According to HSE06 at r2SCAN's lattice, a Zr–C defect pair (Zr_{Hf}–C_{O}) in ferroelectric orthorhombic HfO2 (charge -2, at a 4-fold site of O, C1 symmetry) has a ⟨d(C–Hf)⟩ over 3 Hf neighbors of the defect C of 2.111 angstrom.